Calculated properties

At the DFT-r2SCAN level, Pu4O4ICl3 [I4mm] (remark: doubtful: the cell and its end members may not have kept one structure) shows an energy of mixing from PuOCl and PuOI in the P4/nmm structure of 33.51 meV/atom.